{"formula": "ZrCoRuAl", "sg": "F-43m", "xc": "DFT-r2SCAN", "Al 3p electron count per atom (filled states)": 2.3, "occupied Al 3p band center relative to the valence band maximum [eV]": -3.34}
{"formula": "Ba2SrTeO6", "sg": "Fm-3m", "xc": "DFT-r2SCAN", "Ba 5p electron count per atom (filled states)": 5.9, "occupied Ba 5p band center relative to the valence band maximum [eV]": -11.05, "Te 5s electron count per atom (filled states)": 0.7, "occupied Te 5s band center relative to the valence band maximum [eV]": -8.39, "Te 5p electron count per atom (filled states)": 1.2, "occupied Te 5p band center relative to the valence band maximum [eV]": -4.55}
{"formula": "Cr(SO4)F", "sg": "P-1", "xc": "r²SCAN+U", "Cr 3d electron count per atom (filled states)": 4.0, "occupied Cr 3d band center relative to the valence band maximum [eV]": -2.31, "S 3p electron count per atom (filled states)": 1.2, "occupied S 3p band center relative to the valence band maximum [eV]": -6.93, "O 2p electron count per atom (filled states)": 4.9, "occupied O 2p band center relative to the valence band maximum [eV]": -3.63}
{"formula": "LaCo2In5", "sg": "Immm", "xc": "DFT-r2SCAN", "In 5s electron count per atom (filled states)": 1.1, "barycentre of the filled part of the In 5s band referenced to the Fermi energy [eV]": -5.78, "In 5p electron count per atom (filled states)": 2.1, "barycentre of the filled part of the In 5p band referenced to the Fermi energy [eV]": -3.29}
{"formula": "Sr4Th3ZrN8", "sg": "R-3m", "xc": "DFT-r2SCAN", "Th 6d electron count per atom (filled states)": 1.8, "occupied Th 6d band center relative to the valence band maximum [eV]": -2.26, "Th 5f electron count per atom (filled states)": 0.7, "occupied Th 5f band center relative to the valence band maximum [eV]": -1.40, "Zr 4d electron count per atom (filled states)": 2.1, "occupied Zr 4d band center relative to the valence band maximum [eV]": -2.17}
{"formula": "Ti3Mn2In", "sg": "P4/mmm", "xc": "DFT-r2SCAN", "Ti 3d electron count per atom (filled states)": 2.9, "barycentre of the filled part of the Ti 3d band referenced to the Fermi energy [eV]": -1.86, "Mn 3d electron count per atom (filled states)": 6.0, "barycentre of the filled part of the Mn 3d band referenced to the Fermi energy [eV]": -1.51, "In 5s electron count per atom (filled states)": 1.1, "barycentre of the filled part of the In 5s band referenced to the Fermi energy [eV]": -6.48}
{"formula": "Ba2MgSbO6", "sg": "R-3m", "xc": "DFT-r2SCAN", "O 2p electron count per atom (filled states)": 5.2, "barycentre of the filled part of the O 2p band referenced to the Fermi energy [eV]": -1.69}
{"formula": "Zr2Ni2SnSb", "sg": "I-42d", "xc": "DFT-r2SCAN", "Sn 5p electron count per atom (filled states)": 3.2, "barycentre of the filled part of the Sn 5p band referenced to the Fermi energy [eV]": -3.59, "Sb 5s electron count per atom (filled states)": 1.5, "barycentre of the filled part of the Sb 5s band referenced to the Fermi energy [eV]": -11.21, "Sb 5p electron count per atom (filled states)": 3.7, "barycentre of the filled part of the Sb 5p band referenced to the Fermi energy [eV]": -4.58}
{"formula": "C7H5NO3S", "sg": "P21/c", "xc": "r²SCAN+rVV10", "C 2p electron count per atom (filled states)": 2.8, "occupied C 2p band center relative to the valence band maximum [eV]": -4.23, "H 1s electron count per atom (filled states)": 0.7, "occupied H 1s band center relative to the valence band maximum [eV]": -5.42, "O 2p electron count per atom (filled states)": 4.7, "occupied O 2p band center relative to the valence band maximum [eV]": -2.98}
{"formula": "KCuHg2Cl8", "sg": "P-1", "xc": "r²SCAN+rVV10", "K 3p electron count per atom (filled states)": 6.0, "occupied K 3p band center relative to the valence band maximum [eV]": -11.60, "Cu 3d electron count per atom (filled states)": 9.2, "occupied Cu 3d band center relative to the valence band maximum [eV]": -2.75, "Hg 5d electron count per atom (filled states)": 9.9, "occupied Hg 5d band center relative to the valence band maximum [eV]": -5.49}
{"formula": "CePtCd", "sg": "P-62m", "xc": "DFT-r2SCAN", "Ce 5d electron count per atom (filled states)": 2.3, "barycentre of the filled part of the Ce 5d band referenced to the Fermi energy [eV]": -2.52, "Ce 4f electron count per atom (filled states)": 1.2, "barycentre of the filled part of the Ce 4f band referenced to the Fermi energy [eV]": -0.28, "Pt 5d electron count per atom (filled states)": 9.1, "barycentre of the filled part of the Pt 5d band referenced to the Fermi energy [eV]": -3.28}
{"formula": "Cu3AuZn6", "sg": "P21/m", "xc": "DFT-r2SCAN", "Cu 3d electron count per atom (filled states)": 9.8, "barycentre of the filled part of the Cu 3d band referenced to the Fermi energy [eV]": -3.33, "Au 5d electron count per atom (filled states)": 9.8, "barycentre of the filled part of the Au 5d band referenced to the Fermi energy [eV]": -5.30, "Zn 3d electron count per atom (filled states)": 10, "barycentre of the filled part of the Zn 3d band referenced to the Fermi energy [eV]": -7.83}